According to r²SCAN, trigonal La1 Pt2 Si2 Y1 [P-3m1, #164] has a reflectance at 450 nm of 32 %, a reflectance at 550 nm of 55 %, a reflectance at 633 nm of 64 % and a reflectance at 650 nm of 65 %.
At the r²SCAN level, orthorhombic Ag1 Mg5 Rh2 [Pbam, #55] shows a reflectance at 450 nm of 53 %, a reflectance at 550 nm of 51 %, a reflectance at 633 nm of 52 % and a reflectance at 650 nm of 53 %.
At the r²SCAN level, monoclinic Hf1 La2 P4 Sc1 [P2/m, #10] shows a reflectance at 450 nm of 39 %, a reflectance at 550 nm of 38 %, a reflectance at 633 nm of 36 % and a reflectance at 650 nm of 36 %.
At the r²SCAN level, BaMgRhIn2 [P4/mmm] shows a reflectance at 450 nm of 54 %, a reflectance at 550 nm of 48 %, a reflectance at 633 nm of 46 % and a reflectance at 650 nm of 45 %.
According to r²SCAN, Mg3Si2 [P43212] has a reflectance at 450 nm of 65 %, a reflectance at 550 nm of 64 %, a reflectance at 633 nm of 61 % and a reflectance at 650 nm of 61 %.
According to r2SCAN+rVV10, monoclinic ordered La2Sn0.5Si0.5Te [P2/m, #10] has a reflectance at 450 nm of 36 %, a reflectance at 550 nm of 35 %, a reflectance at 633 nm of 33 % and a reflectance at 650 nm of 33 %.
According to r2SCAN+rVV10, cubic Bi1 Sr4 Te3 [Pm-3m, #221] has a reflectance at 450 nm of 22 %, a reflectance at 550 nm of 16 %, a reflectance at 633 nm of 12 % and a reflectance at 650 nm of 12 %.
According to r²SCAN, monoclinic Ca2 Pd2 Zn3 [C2/m, #12] has a reflectance at 450 nm of 46 %, a reflectance at 550 nm of 64 %, a reflectance at 633 nm of 72 % and a reflectance at 650 nm of 74 %.